First-principles data

Crystal & Symmetry & System & Method & Remark & Result \\
\hline
product complex for the gas-phase ligand-exchange reaction VOCl₃ + BH₃ → VH(O)Cl₂ + BH₂Cl & - & spin-zero state & ωB97X-D3(BJ) & - & interatomic distance R(V-Cl) for the bond cleaved during the reaction 2.90 angstrom; V-Cl MBO (bond broken on reaction) 0.15; interatomic distance R(B-H) for the bond cleaved during the reaction 1.29 angstrom; B-H MBO (bond broken on reaction) 0.59; d(V–H) for the bond formed by the reaction 1.79 angstrom; V-H Mayer bond order (bond formed by the reaction) 0.36 \\
HCN on Rh(111) with 2.0 preadsorbed CN per nm² & - & A = 1.01 nm² & rev-vdW-DF2 & - & q_ads (Bader) -0.44 e; Δφ on adsorption -0.16 eV; highest unscaled harmonic adsorbate frequency ω_max 2990 cm-1 \\
interstitial O in a stack with an a-Al₂O₃ dielectric, TiN(001) top and bottom electrodes and 5.2 extra O per nm² & - & distance to the outermost electrode plane 2.1 Å, interface 2, sheet density 8.6×10¹³ cm⁻² & DFT (PBEsol) & one site in one model; the defect moves or rebonds away from this site; includes another atom's leaving its site; includes a wider rearrangement of the stack; not checked against measurements & formation energy at the metal gate Fermi level, chemical potential from O₂ molecules -1.51 eV \\
bixbyite indium(III) oxide & - & nitrogen atom occupying an oxygen lattice site, charge +3, spin 1, about C1 symmetry, nucleus: In with 5 O at 2.06 to 2.37 Å and 1 N at 2.32 Å, 2.32 Å from the atom with the most spin & DD-PBE0 on HSE06 geometries & the isotropic part lacks core polarization & indium-115 isotropic HFC constant -33.8 MHz; axial component of the ¹¹⁵In hyperfine tensor, (A∥ − a_iso)/2 5.55 MHz \\
Sb3 cluster on Mo(110) & - & unreacted adsorbed state & RPBE & the same calculation in r2SCAN+rVV10 missed its lab check & energy of the heaped or upright form less the flat-lying form 2.65 eV \\
silicon & - & vacancy next to a hydrogen interstitial, charge 0, spin 1/2, about Cs symmetry, nucleus: Si with 4 Si at 2.35 to 2.36 Å, 5.89 Å from the atom with the most spin & DD-PBE0 on HSE06 geometries & the isotropic part lacks core polarization & isotropic hyperfine interaction with the ²⁹Si nucleus -12.3 MHz; anisotropic ²⁹Si hyperfine constant b (A∥ = a + 2b) -1.95 MHz \\
H2 adsorbed on Ru(0001) precovered with 11.8 O per nm² & - & 1.02 nm² cell & rev-vdW-DF2 & this method missed its lab check on clean surfaces; a stray imaginary mode, so a lower structure may lie near; it may split as it lands; it binds differently on the clean surface & shift in adsorption energy vs. the clean surface (positive if weaker) 0.45 eV \\
C substituting for one Si atom at a depth of 0.4 Å in Sc-terminated ScSi(010) & - & axes c < a < b & BEEF-vdW on rescaled rev-vdW-DF2 geometries & the same calculation in rev-vdW-DF2 missed its lab check on pure metals; reference state: run without spin, though it may be magnetic & energy change on moving the impurity to this site from an equivalent site 5.4 Å below the surface -0.05 eV \\
native copper oxide modeled as Cu₂O(100) with 5.6 bridging OH nm⁻² & - & reaction HfCp2Me2 → Hf(C5H5)2Me* + Me* (with one of the surface's OH pulled off it and onto the Hf in the product's settled form, so that the unit has no bond to the surface; HfCp2Me2 = bis(cyclopentadienyl)dimethylhafnium), A = 1.43 nm², P = 10 Pa & transition-state theory on rev-vdW-DF2//r2SCAN+rVV10 & this method missed its lab check on sticking probabilities; a product has no bond to the surface, and might desorb; the product can fall back, so it assumes a further step that takes 1 s; with estimated vibrations & log10 of the net rate per site in s⁻¹ at 150 °C, for this reaction in the absence of competing ones -6.5; log10 of the net rate per site in s⁻¹ at 250 °C, for this reaction in the absence of competing ones -5.8; log10 of the net rate per site in s⁻¹ at 350 °C, for this reaction in the absence of competing ones -5.2; log10 of the net rate per site in s⁻¹ at 450 °C, for this reaction in the absence of competing ones -4.9 \\
aqueous reaction HF + H15FSi10 (SMILES F[SiH]1[SiH]2[SiH2][SiH]3[SiH2][SiH]([SiH2]2)[SiH2][SiH]1[SiH2]3) → H16F2Si10 (SMILES F[SiH](F)[SiH]1[SiH2][SiH]2[SiH2][SiH2][SiH2][SiH]([SiH2]2)[SiH2]1) & - & in pure water, 1 M undissociated molecules, continuum solvation only & LC-ωPBE-D3(BJ)/SMD//B3LYP-D4 & checked against only a few measurements; the continuum hydrates HF too weakly & Gibbs free energy change for the reaction at 25 °C -74.9 kJ mol⁻¹ \\
W(NtBu)2(NMe2)2 adsorbed on bare TiN(100) & - & not dissociated, surface concentration 0.56E14 cm-2 & vdW-DF2 & the same calculation in r2SCAN+rVV10 missed its lab check & E_slab+ads − E_slab − E_ads,free -1.93 eV \\
amorphous InGaZnO₄ with an amorphous HfO₂ overlayer & - & O atom (bonded to 1 Ga at 1.83 Å and 2 In at 2.02 to 2.21 Å; 2.8 Å from the defect's centre; 5.1 Å into the amorphous InGaZnO4 from the interface) at an O vacancy (charge +2; 5.2 Å into the amorphous InGaZnO4 from the interface) in a stack & hybrid DFT (HSE06) & one small model of the interface; includes a wider rearrangement of the stack; atoms move off their sites & ground-state intrinsic atomic orbital (IAO) charge on the oxygen atom -0.81 e \\
O vacancy near the amorphous HfO₂/amorphous InGa₃Zn₂O₈ interface & - & in the amorphous InGa₃Zn₂O₈, 1.4 Å away from interface 1 & HISS & one site in one model; one charge is only metastable; includes a wider rearrangement of the stack; a lower structure may be missing; the same calculation in HSE06 missed its lab check & trap energy ET − EV for the +2/+1 transition, with respect to the a-InGa₃Zn₂O₈ valence band 4.90 eV \\
gas-phase reaction Pb(NEtMe)2 → Pb(NHMe)(NEtMe) + C2H4 & - & - & r2SCAN-D4//PBE0-D3(BJ) & not checked against measurements & reaction enthalpy at 298 K 79.1 kJ mol⁻¹ \\
amorphous oxide of In and Ga in the atomic ratio 3:1 & - & O atom (bonded to 3 In at 2.06 to 2.10 Å), defect-free quenched configuration #1 & r2SCAN with semicore states & such values missed their lab check; a learned potential made the glass & C_Q(¹⁷O) 6.03 MHz \\
gaseous Rh(C4H6) & - & name: (butadiene)rhodium & ωB97X-D3(BJ) & - & shortest centre–ligand Rh–C bond distance 2.096 angstrom; largest Rh–C separation between centre and ligand 2.214 angstrom \\
GaN, layered hexagonal, buckling suppressed by constraint, Y dopant on 41.7% of cation sites & - & fully relaxed, single Ga₂₈Y₂₀N₄₈ SQS & DFT (r2SCAN) & not checked against measurements & unit-cell edge length a 3.623 angstrom; unit-cell edge c 4.833 angstrom \\
single As-for-Si substitution in the terminating Si plane of TaSi₂(101̄2) & - & - & rev-vdW-DF2 & - & height h of As above the top atoms of the bare surface 0.14 angstrom; off-site displacement of As 0.15 angstrom; nearest As–Si separation 2.61 angstrom; nearest As–Ta separation 2.70 angstrom; q_Bader(As) -0.65 e; maximal displacement magnitude among host atoms 0.04 angstrom \\
gaseous VBr2⁻ & - & quintet, anion of: vanadium dibromide & ωB97X-D3(BJ) & - & zero-point energy 0.035 eV \\
wurtzite AlN with Mg on 8.33% of the cation sites and Si on 8.33% of the cation sites & - & stress-free, one quasi-random Al40Mg4Si4N48 cell, single domain & hybrid DFT (HSE06) & not checked against measurements & 33 component of the piezoelectric stress tensor e 1.50 C m⁻²; 31 component of the piezoelectric stress tensor e -0.59 C m⁻²; 15 component of the piezoelectric stress tensor e -0.32 C m⁻²; piezoelectric stress constant e31,f of a clamped thin film -1.04 C m⁻² \\
gas-phase dissociative electron attachment e⁻ + RuCp(allyl)(CO) → Ru(allyl)(CO) + Cp⁻ & - & - & r2SCAN-D4//ωB97X-D3(BJ) & not checked against measurements & thermochemical threshold Eth(0 K) 2.47 eV \\
isolated neutral Zn–Te diatomic system & - & state: lowest found, energy reference: free atoms & scalar-relativistic MP2 & not checked against measurements & potential energy of interaction with the atoms 2.2 Å apart -0.923 eV; potential energy of interaction with the atoms 2.4 Å apart -0.980 eV \\
IGZO & P2/m & tungsten atom occupying an indium lattice site next to a gallium vacancy defect, Ga and Zn ordered in rows, charge +1, spin 1/2, on the In site with 6 O at a mean 2.19 Å, about C1 symmetry, nucleus: In with 6 O at 2.14 to 2.21 Å, 4.85 Å from the atom with the most spin & r2SCAN on HSE06 geometries & not fully relaxed; the isotropic part lacks core polarization & indium-115 isotropic HFC constant -2.51 MHz; axial component of the ¹¹⁵In hyperfine tensor, (A∥ − a_iso)/2 0.13 MHz \\
rock salt GaN with Lu on 4.17% of the cation sites & - & stress-free, one quasi-random Ga46Lu2N48 cell & r2SCAN+rVV10 & - & effective coordination number of gallium 5.9; average length of bonds to Ga 2.111 angstrom; effective coordination number of lutetium 6.0; average length of bonds to Lu 2.242 angstrom; effective coordination number of nitrogen 5.9; average length of bonds to N 2.115 angstrom \\
amorphous SiO₂ with a surface concentration of 1.4 free –OH sites/nm² & - & etch step (*O)3Si(OH) + HF(g) → (*O)2SiF(OH) + *OH (HF breaking the Si-O back bond), scission of the 1.66 Å bond at the Si with starting Si-O bonds of 1.62, 1.63, 1.65 and 1.66 Å, in-plane cell area 1.45 nm² & r2SCAN+rVV10 & one patch of a glass that a learned potential made; one site of one small amorphous model; the surface is metastable, as it has a lower form & Si-F distance at the transition state (a bond that the reaction forms) 2.13 Å; O-H distance at the transition state (a bond that the reaction forms) 1.25 Å; scissile F–H bond length in the transition structure 1.11 angstrom; scissile Si–O bond length in the transition structure 1.84 angstrom; TS imag. freq. (lower limit) 469 cm-1 \\
unsupported (112) thin film of I41/amd anatase TiO₂ with a thickness of 10 metal-atom layers & - & clean surface & r2SCAN+rVV10 & not checked against measurements & cation-plane spacing d(1–2), numbered from the outermost plane, mean of top and bottom 2.283 angstrom; cation-plane spacing d(2–3), numbered from the outermost plane, mean of top and bottom 2.322 angstrom; cation-plane spacing d(3–4), numbered from the outermost plane, mean of top and bottom 2.322 angstrom; cation-plane spacing d(4–5), numbered from the outermost plane, mean of top and bottom 2.326 angstrom; cation-plane spacing d(5–6), numbered from the outermost plane, mean of top and bottom 2.326 angstrom \\
amorphous In-Ga-Zn oxide (In:Ga:Zn = 1:2:1) & - & O atom (bonded to 1 In and 2 Ga; to 1 In and 3 Ga without the defect; 1.55 Å from the defect) at interstitial H (charge -1; as a hydroxyl; nearest metals Ga at 2.4 Å, In at 2.5 Å, Ga at 2.8 Å, Ga at 2.9 Å and In at 3.0 Å) & DFT (r2SCAN) & not checked against measurements; a learned potential made the glass; it may ionize in a larger cell; metals trap two of the electrons, and in HSE06 such forms are almost never as stable as charge +1; includes a lasting rearrangement of the glass; without the cell's charged background, about 0.2 eV higher per unit of positive charge; with the core hole its sign may differ & initial-state O 1s core-level binding energy shift relative to the O average in the defect-free film 0.03 eV; initial-state ΔBE(O 1s) vs. the same atom without the defect 0.08 eV \\
Ge & Fd-3m & slip by 1/2[1-10] on (111), in the shuffle set, with 2×10²⁰ free holes per cm³ & LDA on r2SCAN geometries & not checked against measurements & unstable stacking fault energy γ_usf with in-plane relaxation also allowed 1169 mJ/m² \\
gaseous RuMeCl⁻ & - & quartet, anion of: chloro(methyl)ruthenium & ωB97X-D3(BJ) & - & internuclear separation R(Ru–C) 2.136 angstrom; internuclear separation R(Ru–Cl) 2.356 angstrom; angle subtended at Ru by C and Cl 177 degrees \\
bare m-HfO₂(1̄11) surface & - & etch step *Hf + *OH + HF(g) → *Hf-F + H2O(g) (HF turning OH into H2O; once the site has reacted with 1 HF), cell area 1.31 nm² & HSE06-D3(BJ)//r2SCAN+rVV10 & not checked against measurements; no saddle was found; the barrier from the intact adsorbed state is unknown & overall barrier including desorption (largest rise from any state to a later one) 0.84 eV \\
Ru in place of one Al atom 2.1 Å below the Al/Co-terminated CoAl(110) surface & - & - & r2SCAN+rVV10 on rescaled rev-vdW-DF2 geometries & the same calculation in rev-vdW-DF2 missed its lab check on pure metals; the slab may have a lower magnetic state; magnetic, but relaxed without spin & E_sub (Ru replacing Al, solid Ru and Al as references) 2.58 eV \\
dinickel silicide & Pnma & silicon vacancy defect & DFT (r2SCAN) & this method missed its lab check on diffusion in compounds & migration barrier along b 2.04 eV; activation energy for diffusion along b (formation + migration), stoichiometric crystal at 300 °C 3.02 eV \\